* Y₂SiCl₂ in No. 166, temperature: 600, bands: hse06, carriers: electrons, doping: 20: AMSET (r2SCAN's bands fitted to HSE06's, with spin-orbit coupling) Seebeck coefficient at 600 K and an electron concentration of 10²⁰ cm⁻³ (AMSET) -268 μV/K, n-type PF_max at 600 K calculated with AMSET 124.0 μW/(cm K²), peak dimensionless figure of merit for electron carriers at 600 K with an assumed phonon thermal conductivity κ_ph 2.10